At the r2SCAN meta-GGA level, CaPuV$_{2}$O$_{8}$ (I$\bar{4}$m2) shows a N$_{V}$ (300 K) of 8.8e+20 cm^-3, a separation of the two highest valence bands in the VBM spin channel of 0.00 eV and an energy separation between the spin-up and spin-down valence-band maxima of 0.61 eV.